DFT results

compound  symmetry  system  theory  remark  result  measured
C$_3$H$_6$S  P2$_1$/c  -  r2SCAN+D3(BJ)  -  density 1.243 g/cc; avg. NN distance r$_{NN}$ 1.147 angstrom; a-axis lattice constant 10.02 angstrom; b 4.054 angstrom; lattice parameter c 10.03 angstrom; lattice parameter β (conventional cell) 103.4 degrees  -
α-iron sesquioxide  -  [11$\bar{2}$0], [0001] shear strain component = +3.38%  r²SCAN  -  largest local spin magnetic moment μ$_{spin}$ 4.182 μ_B; elastic strain energy 3.041 meV/atom; shear component of the stress tensor 2.743 GPa  unstrained Fe2O3 (α, corundum, R-3c): ordered moment = 5 μB (for Fe, approximate, neutron diffraction)
Mn2CuCd  F-43m  on the lattice of Mn2CuIn  PBEsol  -  magnetic moment per atom 0.04 μB per atom  -
La2Zn3In5  C2  -  optB88-vdW  -  electronic density of states near the Fermi level (within about 0.2 eV) 0.279 states/eV per atom  -
Mg2SeS  P-4m2  -3% uniaxial strain along [100], other dimensions held  mBEEF  -  m$_e$* 0.32 mₑ  -
TaNb$_2$N$_3$  R32  -  PET-MAD-S 1.6 (machine-learned potential)  -  C44 209.6 GPa; Poisson's ratio from the Hill-averaged bulk and shear moduli 0.182; longitudinal wave velocity of the polycrystalline aggregate 7.202 km/s; polycrystalline transverse sound velocity 4.489 km/s; Debye temperature (elastic) 664.7 K  -
VPt$_2$Al$_4$  R$\bar{3}$m  -  SevenNet-l3i5 (machine-learned potential)  not the ground state  average volume per atom 15.5 Å^3/atom  -
Sn3Ge3Cl16  P1  +3% uniaxial strain along [100]  rVV10  -  average volume per atom 26.3 Å^3/atom  -
VTi2S2Se4  P3m1  -  v2-sregTM  -  magnetic moment per atom 0.11 μB per atom  -
Y2Zr2Se3S3  Pm  -  BEEF-vdW  -  calculated band gap E$_g$ 0.00 eV  -
Cd$_7$Se$_5$Te$_2$  R3m  -  Stillinger-Weber (force field)  without LO-TO splitting  highest phonon wavenumber at q = 0 (without LO–TO splitting) 251 cm⁻¹  -
La5Nb2O12  C2/m  -  MACE-MPA-0 (machine-learned potential)  -  average volume per atom 15.7 Å^3/atom  -